Computed values

When Co1 Fe1 in R3̄m, #166 is calculated with mBEEF (remark: doubtful: it includes the strain energy of another functional's geometry), the energy relative to the C2/m structure is -209.1 meV/atom.
When S2 Si1 in Pa3̄, #205 is calculated with PET-OMat-S+D3(BJ) (machine-learned potential), the energy relative to the C2/m structure is 227.7 meV/atom.
When As1 Cu1 Se4 in I4̄, #82 is calculated with MS-B86bl (remark: doubtful: it includes the strain energy of another functional's geometry), the energy relative to the C2/m structure is 91.31 meV/atom.
We ran optB88-vdW on Cs3 F6 Rh1 in Fm3̄m, #225 and found that its energy relative to the C2/m structure is 7.79 meV/atom.
We ran vdW-DF on Ir1 Ti5 in Cmmm, #65 (remark: doubtful: it includes the strain energy of another functional's geometry) and found that its energy relative to the C2/m structure is 8.47 meV/atom.
We ran GGA-PBEsol on fluorite-type GeO₂ (remark: doubtful: two programs disagree under PBEsol) and found that its energy relative to the C2/m structure is 529.2 meV/atom.
We ran MS-PBEl on Ba1 In1 Zn1 in P6̄m2, #187 (remark: doubtful: it includes the strain energy of another functional's geometry) and found that its energy relative to the C2/m structure is 22.28 meV/atom.
We ran PET-OMat-S (machine-learned potential) on 1T-TiS₂ (remark: doubtful: it includes the strain energy of another functional's geometry) and found that its energy relative to the C2/m structure is -154.2 meV/atom.
We ran OFR2 on Cl2 K1 in Fm3̄m, #225 (remark: doubtful: it includes the strain energy of another functional's geometry) and found that its energy relative to the C2/m structure is 353.3 meV/atom.
We ran GGA-PBEsol on O2 Si1 in I4₁/amd, #141 and found that its energy relative to the C2/m structure is 16.21 meV/atom.
We ran LDA on Ba5 Mg1 in P6̄2m, #189 (remark: doubtful: it includes the strain energy of another functional's geometry) and found that its energy relative to the C2/m structure is 26.70 meV/atom.
When Sb2 Zn3 in P3̄m1, #164 is calculated with HSE06 (remark: doubtful: it includes the strain energy of another functional's geometry), the energy relative to the C2/m structure is 88.99 meV/atom.
When C in Fd3̄m, #227 is calculated with LDA (remark: doubtful: it includes the strain energy of another functional's geometry), the energy relative to the C2/m structure is -228.8 meV/atom.
We ran BEEF-vdW on O in Cmme, #67 and found that its energy relative to the C2/m structure is 81.87 meV/atom.
When Sb1 Se2 in P3̄m1, #164 is calculated with revTPSS (remark: doubtful: it includes the strain energy of another functional's geometry), the energy relative to the C2/m structure is 59.71 meV/atom.